HSE06+D3 predicts that Ag$_2$CuAsSe$_4$ (I$\bar{4}$, #82) has a magnetic moment per atom of 0.00 μB per atom.

DFT (r2SCAN) gives PtGeIr$_2$S$_4$ (Cc, #9) a magnetic moment per atom of 0.00 μB per atom.